hydroxylated m-ZrO$_{2}$(-111) (4.5 bridging OH/nm²) after adsorption of 1.5 HCl/nm², 1.33 nm² supercell by r2SCAN+rVV10 (remark: a rebuilt layer, which a real surface needn't reach; from a provisional projection) => mean Cl-Zr ICOHP for added Cl bonded to 1 Zr -3.22 eV, ICOBI bond index of the Cl–Zr bonds, averaged over added Cl with Zr coordination number 1 0.52